DFT results

crystal	symmetry	system	functional	remark	net spin moment of the cell [μB]	largest spin moment on one atom [μB]
tetragonal HgCd₂MgS₄	I4̄2m, tetragonal	As_S, 1/16 substitution	PBEsol0	doubtful	1	0.368